With r2SCAN, we obtain for Hf on Al's site next to Y on Al's site in alpha-Al2O3 in R-3c (in its lowest form at each charge) (remark: the supercell may bias an open shell's anisotropy; not checked against measurements) a lowest principal value of the elastic dipole (positive if it expands the crystal) (charge 0) of 28.6 eV, a middle principal value of the elastic dipole (positive if it expands the crystal) (charge 0) of 46.5 eV and a highest principal value of the elastic dipole (positive if it expands the crystal) (charge 0) of 46.5 eV.

Calculations on a defect pair of an In atom occupying a Ga lattice site and F at an interstitial site in wurtzite GaN (in its lowest form at each charge) with HSE06 (remark: not checked against measurements) yield a lowest principal value of the elastic dipole (positive if it expands the crystal) (charge -1, Fermi level at the valence band top) of 17.6 eV, a middle principal value of the elastic dipole (positive if it expands the crystal) (charge -1, Fermi level at the valence band top) of 18.6 eV and a highest principal value of the elastic dipole (positive if it expands the crystal) (charge -1, Fermi level at the valence band top) of 19.5 eV.